Calculated properties

Task: estimate the G0W0@HSE06 result for SrZrO3 (space group Pnma) (start: HSE06).
Answer: least direct gap by G0W0 from HSE06 6.36 eV and excess of the least direct gap over the band gap by G0W0 from HSE06 0.05 eV

Task: estimate the r2SCAN meta-GGA result for NaBiP2Se6 (space group Pc).
Answer: density 4.94 g/cm³, energy above competing phases 19 meV/atom and cohesive energy 2.97 eV/atom

Q: What does the Bethe-Salpeter equation (on r2SCAN's bands) give for Li₄CaN₃H₃ (space group Imm2, #44)?
A: The total oscillator strength of the first bright exciton is 1.17 per nm³, the height of the lowest singlet exciton above the lowest triplet is 204.7 meV, the best-polarised oscillator strength of the first bright exciton is 3.5 per nm³, the binding energy of the lowest singlet exciton by the Bethe-Salpeter equation is 0.651 eV and the separation of the first bright exciton from the lowest singlet is 0.000 meV.

Q: What does HSE06 hybrid DFT give for RbZrCl5 (space group C2/m)?
A: The calculated band gap is 4.1 eV.

Task: estimate the phonons alone in PBEsol, at 300 K result for ordered BaAlGe₀.₅Si₀.₅ (space group P6̄m2, #187).
Answer: mean free path of electrons at 300 K 1.8 nm

Q: What does r2SCAN+rVV10 give for NbOCl₂ (space group C2, #5) (gap: HSE06, wavelength: 468, thickness: 500)?
A: The calculated Kane energy of the transition across the least direct gap is 0.00 eV.

Task: estimate the r2SCAN+rVV10, for one domain at 0 K result for RbZn₂Cl₅ (space group P31m, #157).
Answer: size of the longitudinal piezoelectric coefficient d along c 17.1 pC/N

Q: What does r2SCAN meta-GGA give for WOBr₃ (space group Immm, #71) (remark: without LO-TO splitting)?
A: The highest zone-center phonon is 455 cm⁻¹.

Task: estimate the a calculation of effective masses (r2SCAN on HSE06's structure, without spin-orbit coupling) result for Zn₆SiO₈ (space group I4̄2m, #121).
Answer: mean hole mass 3.15 mₑ, density-of-states mass of the electrons 0.30 mₑ, electron mass in the lightest direction 0.30 mₑ, electron mass in the heaviest direction 0.32 mₑ, electrons' distance to the next band at their edge 3.02 eV and density-of-states mass of the holes 7.02 mₑ

Q: What does r2SCAN meta-GGA give for InGeSbO6 (space group P312)?
A: The magnetic moment is 0.0 μB per atom.

Task: estimate the r2SCAN meta-GGA result for Zn₃(BO₃)₂ (space group C2/c, #15).
Answer: density 4.44 g/cm³, energy above competing phases 65 meV/atom and cohesive energy 5.12 eV/atom

Task: estimate the r2SCAN meta-GGA result for NbSiS₄ (space group P3̄m1, #164).
Answer: width of the hyperbolic range of photon energy 0.44 eV, chroma C* 7, lightness L* 47, redness a* 1, yellowness b* -7 and least plasma energy over polarisations 0.19 eV